Compound & Symmetry & Case & Functional & Near-Fermi-level density of states (DOS, window half-width ≈ 0.4 eV) [states/eV per atom] \\
\hline
NbW$_{2}$CN$_{2}$ & No. 187 & under -2.4% of biaxial strain in the (0001) plane (on the ordered crystal's own axes) & PBEsol & 0.271 \\